Q: What does r²SCAN give for cubic Mo (Im-3m) (under a constant hydrostatic pressure of 4 GPa, in shear on (112) along [-1-11], other stresses relaxed, stress and strain counted from the hydrostatic state)?
A: The distance between the Mo-Mo neighbours that the load stretches most (at 17.5% shear strain) is 3.400 Å, the distance between the Mo-Mo neighbours that the load stretches most (at 19.2% shear strain) is 3.429 Å and the distance between the Mo-Mo neighbours that the load stretches most (at 21% shear strain) is 3.459 Å.